First-principles data

| formula | symmetry | functional | result |
|---|---|---|---|
| spinel CdIn2O4 | Fd-3m | r2SCAN | electron polaron coupling constant α 0.889; electron polaron binding energy 56 meV; electron polaron mass 0.24 m_0; hole Fröhlich parameter α_h 4.68; hole polaron stabilization energy 312 meV; polaronic hole mass 33 m_0 |
| Cd4Te3S | Pmm2 | r2SCAN | mean static relative permittivity ε_s 10.5; average polar phonon energy 24 meV; average phonon energy ⟨ħω⟩ 15 meV |